Computed values

- W [Pm-3n], dissolved Nb: optB86b-vdW on r2SCAN geometries (remark: the same calculation in r2SCAN missed its lab check on differences between solutes) equilibrium activation energy of diffusion by vacancies, from its most stable site 6.47 eV